Simulation summary

BaTa2Se2S4 (Cm) by r²SCAN (remark: doubtful: the cell and its end members may not have kept one structure) => alloy formation enthalpy from the C2/m parent compounds BaTa2S6 and BaTa2Se6 -9.683 meV per atom